First-principles data

optB86b-vdW predicts that ThSnO2F2 (P4mm) has a volume of 16.8 Å³ per atom.

r2SCAN meta-GGA gives half-Heusler ThPtSn a volume of 26.2 Å³ per atom.

r2SCAN meta-GGA predicts that Ni2SiP (Pnma) (treated as non-magnetic) has a volume of 12.3 Å³ per atom.

r2SCAN meta-GGA predicts that Ta3Os (Pm-3n) has a volume of 17.0 Å³ per atom.

r2SCAN+rVV10 predicts that Cs2Rb2PdTe2Cl2 (Cmmm) has a volume of 36.3 Å³ per atom.

r2SCANh gives Sr16Ag2Zr3Ti11O48 (P1) a volume of 12.3 Å³ per atom.

r2SCAN+rVV10 predicts that Zn3(SeH)2Se2 (Fdd2) has a volume of 21.4 Å³ per atom.

r2SCAN+rVV10 predicts that Sc6Ge7Br (Cmcm) has a volume of 19.2 Å³ per atom.

DFT (PBEsol) gives CsLi17Nb18O36 (P-3) a volume of 10.1 Å³ per atom.

r2SCAN+rVV10 gives Sr4Bi2O (I4/mmm) a volume of 34.5 Å³ per atom.

r2SCAN meta-GGA predicts that Mn2Au2OS3 (P-6m2) has a volume of 17.7 Å³ per atom.

r2SCAN+U gives Fe2Si4O11 (P-1) a volume of 14.0 Å³ per atom.

r2SCAN+rVV10 gives BiRh3Te2 (Cmcm) a volume of 20.0 Å³ per atom.

r2SCAN meta-GGA gives Ag4Hg4V3O12(AsO4) (C2) a volume of 14.5 Å³ per atom.

r2SCAN meta-GGA predicts that TaO2F (tantalum dioxyfluoride) (R32) has a volume of 16.4 Å³ per atom.

r2SCAN meta-GGA gives TaIrPd2 (I4/mmm) a volume of 15.1 Å³ per atom.

r2SCAN meta-GGA gives K2ZnZrSeS3 (Cm) a volume of 24.3 Å³ per atom.

HSE06 hybrid DFT predicts that MgZn2O3 (Cmc21) has a volume of 11.9 Å³ per atom.

r2SCAN meta-GGA predicts that Hf3TaN2 (Cmcm) has a volume of 14.8 Å³ per atom.

HSE06 hybrid DFT predicts that CsTaN2 (I-42d) has a volume of 21.3 Å³ per atom.

r2SCAN meta-GGA predicts that Ni9Pd2B10 (Pm-3m) has a volume of 9.1 Å³ per atom.

r2SCAN meta-GGA predicts that Li31Zr16N31 (Cm) has a volume of 10.4 Å³ per atom.

r2SCAN meta-GGA predicts that Y15CuTi15WO56 (R-3m) has a volume of 11.7 Å³ per atom.

B3LYP gives TlCu12Al11Te12S12 (P1) a volume of 24.2 Å³ per atom.